DFT results

With ωB97M(2)//PBE0-D3(BJ), we obtain for gaseous RhCl(CO)2 (10 Pa in 100 Pa of N2) (remark: not checked against measurements) a log₁₀ of the equilibrium monomer fraction on a formula-unit basis at 100 °C of -11.4, a log₁₀ of the equilibrium monomer fraction on a formula-unit basis at 200 °C of -7.5, a log₁₀ of the equilibrium monomer fraction on a formula-unit basis at 300 °C of -4.9 and a log₁₀ of the equilibrium monomer fraction on a formula-unit basis at 400 °C of -3.1.
With a mean-field microkinetic model on optB88-vdW//rev-vdW-DF2 (worse than guessing on published processes), we obtain for thermal ALD of RhSi on Si-terminated MnP-type RhSi(011) (axes b < a < c) from Rh(acac)3, then SiHCl3, then H2 (doses: 10 Pa for 2 s then 100 Pa for 10 s then 100 Pa for 10 s, with 5 s purges, acac: acetylacetonate) (remark: this model missed its lab check; growth from the precursor alone may be false; the model has no sink for the precursor's carbon, so any that stays limits growth; some by-products' volatility is assumed; no growth of RhSi, with solid SiO2 favoured; that may be false, as this functional puts deposition too far uphill) a net Rh gain per ALD cycle at a substrate temperature of 100 °C of 0.00 atoms/nm², a net Si gain per ALD cycle at a substrate temperature of 100 °C of 0.00 atoms/nm², a net Rh gain per ALD cycle at a substrate temperature of 200 °C of 0.00 atoms/nm² and a net Si gain per ALD cycle at a substrate temperature of 200 °C of 0.00 atoms/nm².